## monoclinic HfO2 (P21/c), Sr on Hf's site next to a vacancy of O, charge 0, on the O site with 3 Hf at 2.04 to 2.14 Å, atom: Hf with 6 O at 2.02 to 2.15 Å, 2.3 Å from the defect
PBEsol ΔSCF on r2SCAN geometries results
remark: such values missed their lab check, which had only other elements; the frozen core may make Hf's shifts 10 to 20% too large
Hf 4f BE shift vs. pristine crystal: 0.27 eV

## the second transition state in the aqueous cleavage of the In-As bond of In(OH)2(H2O)-AsH2 (a cluster model of InAs) by HF, 2 further explicit waters, etchant at 1 mol/L, a path on which the metal first binds the new group; at this point: 2 H transfers
B3LYP-D4/C-PCM results
interatomic distance r(In-As) for the bond to the departing group: 2.587 Å
imaginary frequency (absolute value): 1009 cm⁻¹